OH-terminated amorphous Ta2O5 (4.7 OH nm⁻²), reaction C5H13O3Si* + H2 → C5H14O3Si + H* at a full inhibitor layer of trimethoxy(propyl)silane (bound by Si(nPr)(OMe)3 + H* → SiC5H13O2* + CH4O; 1.6 per nm²), 1.27 nm² cell / r²SCAN+rVV10 (remark: one patch of a glass that a learned potential made; the slab has a lower form) / Bader net atomic charge of the reacting Ta at the saddle point: 2.98 e / Bader net atomic charge of the reacting O at the saddle point: -1.47 e